Calculated properties

Crystal  Space group  Case  Functional  Remark  Result
amorphous In-Ga-Zn oxide (In:Ga:Zn = 2:1:1)  -  In atom (with a share of the trapped electrons; neighbours O at 2.14, 2.23, 2.23 and 2.54 Å; nearest metal Ga at 2.80 Å; 1.75 Å from the defect) at an O vacancy holding one H (charge -1; as H on metal; the missing O was bonded to 2 In and 1 Ga; nearest metals Ga at 1.5 Å, In at 1.7 Å, In at 2.3 Å, Ga at 3.8 Å and In at 3.9 Å)  LAK ΔSCF on r2SCAN geometries  not checked against measurements; a learned potential made the glass; metals trap two of the electrons, and in HSE06 such forms are almost never as stable as charge +1; without the cell's charged background, about 0.2 eV higher per unit of positive charge  ΔBE(In 3d) relative to the In mean in the defect-free film -0.16 eV
rutile SnO2  P42/mnm  In on Sn's site next to a vacancy of O, charge +1, atom: In with 5 O at 2.05 to 2.13 Å, part of the defect  PBEsol ΔSCF on r2SCAN geometries  such values missed their lab check, which had only other elements  In 3d binding energy minus that of indium substituting for tin in charge state -1 1.21 eV
amorphous In-Ga-Zn-O (In:Ga:Zn = 5:1:6)  -  In atom (with a share of the trapped electrons; neighbours O at 2.09, 2.12, 2.19 and 2.25 Å; nearest metal Zn at 3.02 Å; 2.27 Å from the defect) at an O vacancy (charge 0; the missing O was bonded to 2 In and 2 Zn; nearest metals Zn at 2.1 Å, In at 2.3 Å, Zn at 2.3 Å, In at 2.5 Å and Zn at 2.9 Å)  r2SCAN ΔSCF  not checked against measurements; a learned potential made the glass; it may ionize in a larger cell  ΔBE(In 3d) relative to the In mean in the defect-free film -0.68 eV
amorphous In-Ga-Zn-O (In:Ga:Zn = 3:1:2)  -  In atom (neighbours O at 2.11, 2.13, 2.27, 2.30 and 2.34 Å; H at 1.85 Å; nearest metal Zn at 3.05 Å; 1.85 Å from the defect) at an O vacancy holding one H (charge -1; as H on metal; the missing O was bonded to 4 In; nearest metals In at 1.9 Å, In at 2.0 Å, In at 2.3 Å, In at 2.3 Å and Ga at 3.5 Å)  LAK ΔSCF on r2SCAN geometries  not checked against measurements; a learned potential made the glass; metals trap two of the electrons, and in HSE06 such forms are almost never as stable as charge +1; without the cell's charged background, about 0.2 eV higher per unit of positive charge  ΔBE(In 3d) relative to the In mean in the defect-free film 0.13 eV
amorphous InGaZnO4 of low density (5.24 g/cm³)  -  In atom (neighbours O at 2.09, 2.11, 2.19, 2.23 and 2.36 Å; nearest metal Ga at 2.90 Å; 2.26 Å from the defect) at an O vacancy (charge +2; the missing O was bonded to 1 In, 1 Ga and 2 Zn; nearest metals In at 2.3 Å, Zn at 2.4 Å, Zn at 2.5 Å, Ga at 2.8 Å and Zn at 3.4 Å)  HSE06 ΔSCF on r2SCAN geometries  not checked against measurements; a learned potential made the glass; without the cell's charged background, about 0.2 eV higher per unit of positive charge  ΔBE(In 3d) relative to the In mean in the defect-free film 0.95 eV
a-InZnO (In:Zn = 2:1)  -  In atom (neighbours O at 2.15, 2.15, 2.22, 2.33 and 2.44 Å; H at 1.91 Å; nearest metal Zn at 3.16 Å; 1.91 Å from the defect) at interstitial H (charge -1; as H on metal; nearest metals In at 1.9 Å, In at 2.1 Å, In at 3.6 Å, In at 3.7 Å and In at 3.8 Å)  LAK ΔSCF on r2SCAN geometries  not checked against measurements; a learned potential made the glass; usually not the lowest form at this charge; without the cell's charged background, about 0.2 eV higher per unit of positive charge  ΔBE(In 3d) relative to the In mean in the defect-free film 0.00 eV
amorphous In-Ga oxide (In:Ga = 3:1)  -  random atom, defect-free  HSE06 ΔSCF on r2SCAN geometries  not checked against measurements; a learned potential made the glass  In 3d core-level shift (CLS) averaged over 8 sites and referenced to the mean In binding energy in the defect-free film 0.01 eV; In 3d chemical shift with respect to the average In 3d binding energy in the defect-free film, lowest of 8 sites -0.33 eV; ΔBE(In 3d) relative to the In mean in the defect-free film (max of 8 sites) 0.37 eV; In 3d ΔBE spread (1σ over 8 sites) 0.24 eV; In 3d BE shift vs. the defect-free film's In mean (average of the 5 sites with 5 O as bonded neighbors) 0.08 eV; In 3d BE shift vs. the defect-free film's In mean (average of the 3 sites with 6 O as bonded neighbors) -0.10 eV
amorphous In-Ga-Zn-O (In:Ga:Zn = 4:2:3)  -  In atom (with a share of the trapped electrons; neighbours O at 2.13, 2.31, 2.35 and 2.35 Å; nearest metal Zn at 2.99 Å; 1.78 Å from the defect) at an O vacancy (charge 0; the missing O was bonded to 3 In and 1 Zn; nearest metals In at 1.8 Å, Zn at 1.8 Å, In at 2.5 Å, In at 3.1 Å and Zn at 3.6 Å)  HSE06 ΔSCF on r2SCAN geometries  not checked against measurements; a learned potential made the glass  ΔBE(In 3d) relative to the In mean in the defect-free film -0.28 eV